Formula; System; Theory; Remark; Result
hydrogen-terminated silicon (110) with one Si-H bond per top-layer atom; "etch step F(g) → F (on the site's neighbour Si), with the surface's Si-Si (the named bond) parted (the first reaction of F• near the Si-Si chain bond of (*Si)(*SiH)SiF2; once the site has reacted with 1 HF), periodic slab with a lateral area of 1.25 nm²"; r²SCAN+rVV10; its k-points omit Γ, so the gap may be too wide; "energy of the highest occupied state of the initial slab, referenced to vacuum -5.50 eV; E_LUMO (slab, before reaction, vs. vacuum) -3.45 eV"
hydroxylated α-cristobalite SiO₂(101) (single silanols, 4.9 OH/nm²); "reaction O-AlMeCl* + H → O-AlCl* + CH4 (ligand's removal by a hydrogen atom; following O-H* + AlMe2Cl → O-AlMeCl* + CH4; the grafted Al is bonded to one O and one OH of the surface), periodic cell with a 1.63 nm² cross section"; r²SCAN+rVV10; -; "ε_HOMO of the product slab relative to the vacuum level after removal of any volatile product -5.01 eV; slab LUMO energy relative to vacuum after the reaction step (any gaseous product removed) -2.72 eV; outward dipole moment change Δμ per cell after the reaction step, relative to the surface before it, excluding any gas-phase product -0.03 e Å"